Q: What does r2SCAN+U give for CuVF3 in R-3c?
A: The density is 4.74 g/cm³ and the energy above competing phases is 372 meV/atom.

Q: What does r2SCAN meta-GGA give for Ti2FeCoSi in Cm?
A: The density is 6.08 g/cm³, the energy above competing phases is 92 meV/atom, the cohesive energy is 5.18 eV/atom and the states at Fermi level is 0.68 per eV per atom.

Task: estimate the r2SCAN+rVV10 result for TiCu3P2 in C2/m.
Answer: density 6.06 g/cm³, energy above competing phases 27 meV/atom, cohesive energy 4.55 eV/atom and states at Fermi level 0.23 per eV per atom

Task: estimate the r2SCAN+rVV10 result for In2RuMoSe6 in P1.
Answer: density 6.13 g/cm³, energy above competing phases 60 meV/atom and cohesive energy 4.01 eV/atom

Task: estimate the r2SCAN meta-GGA result for B17C5 in P1.
Answer: density 2.59 g/cm³, energy above competing phases 23 meV/atom and cohesive energy 6.61 eV/atom

Q: What does r2SCAN meta-GGA give for YAlMoN4 in Cmcm?
A: The density is 4.77 g/cm³ and the cohesive energy is 5.71 eV/atom.

Task: estimate the r2SCAN+rVV10 result for NbV2Se2 in I4/mmm.
Answer: density 6.63 g/cm³, cohesive energy 5.02 eV/atom and states at Fermi level 0.64 per eV per atom

Task: estimate the r2SCAN+rVV10 result for PtCu2P2 in P-1.
Answer: density 9.02 g/cm³, energy above competing phases 87 meV/atom, cohesive energy 4.69 eV/atom and states at Fermi level 0.16 per eV per atom

Q: What does r2SCAN+rVV10 give for MnPt2AsF3 in Pc?
A: The density is 9.24 g/cm³, the energy above competing phases is 96 meV/atom, the cohesive energy is 4.74 eV/atom and the states at Fermi level is 0.27 per eV per atom.

Task: estimate the r2SCAN meta-GGA result for Ca2LaTi2N5 in I4/mmm.
Answer: density 4.41 g/cm³ and cohesive energy 5.75 eV/atom

Q: What does r2SCAN meta-GGA give for Cu4O in Imma?
A: The density is 8.16 g/cm³, the energy above competing phases is 41 meV/atom, the cohesive energy is 3.95 eV/atom and the states at Fermi level is 0.22 per eV per atom.

Q: What does r2SCAN+rVV10 give for CoGaHfS5 in P-1?
A: The density is 5.12 g/cm³ and the cohesive energy is 4.71 eV/atom.